1. Pd8Al21 [I41/a, #88]: rev-vdW-DF2 shortest Al-Al distance 2.679 Å, shortest Al-Pd distance 2.541 Å
2. the Σ31 (7-32)[11-2] symmetric tilt grain boundary in CsCl-type RhAl: r²SCAN shortest Al-Al distance 2.59 Å, shortest Al-Rh distance 2.35 Å, shortest Rh-Rh distance 2.62 Å
3. Σ9 (221)[1-10] symmetric tilt grain boundary in L12 Al3Sc: r²SCAN shortest Al-Al distance 2.59 Å, shortest Al-Sc distance 2.83 Å, shortest Sc-Sc distance 3.93 Å
4. Σ39 (111) twist grain boundary in fcc Al: r²SCAN shortest Al-Al distance 2.65 Å
5. the Σ51 (117)[1-10] symmetric tilt grain boundary in CsCl-type NiAl: r²SCAN shortest Al-Al distance 2.54 Å, shortest Al-Ni distance 2.32 Å, shortest Ni-Ni distance 2.50 Å
6. AuAl2 [Fm-3m, #225], fluorite, sheared on the (001) plane in the [100] direction, all other stresses relaxed to zero: r²SCAN (remark: the structure may change to another form before the highest stress) shortest Al-Al distance (among the unstrained crystal's neighbours, at the highest stress) 2.79 Å, longest Al-Al distance (among the unstrained crystal's neighbours, at the highest stress) 3.86 Å, shortest Au-Al distance (among the unstrained crystal's neighbours, at the highest stress) 2.6 Å, longest Au-Al distance (among the unstrained crystal's neighbours, at the highest stress) 2.66 Å
7. Σ7 (321)[-111] symmetric tilt grain boundary in CsCl-type RuAl: r²SCAN shortest Al-Al distance 2.70 Å, shortest Al-Ru distance 2.43 Å, shortest Ru-Ru distance 2.59 Å
8. Σ41 (443)[1-10] symmetric tilt grain boundary in CsCl-type IrAl: r²SCAN (remark: may depend on the cell's size) shortest Al-Al distance 2.43 Å, shortest Al-Ir distance 2.39 Å, shortest Ir-Ir distance 2.67 Å
9. Pd2Al [Pnma, #62]: rev-vdW-DF2 shortest Al-Al distance 3.391 Å, shortest Al-Pd distance 2.556 Å, shortest Pd-Pd distance 2.792 Å
10. Ru4Al13 [C2/m, #12]: rev-vdW-DF2 shortest Al-Al distance 2.603 Å, shortest Al-Ru distance 2.460 Å, shortest Ru-Ru distance 3.193 Å
11. (10-11) twin boundary in corundum Al2O3: r²SCAN (remark: a lower structure may exist) shortest Al-Al distance 2.57 Å, shortest Al-O distance 1.67 Å, shortest O-O distance 2.36 Å
12. MoAl4 [Cm, #8]: rev-vdW-DF2 shortest Al-Al distance 2.634 Å, shortest Al-Mo distance 2.538 Å, shortest Mo-Mo distance 3.362 Å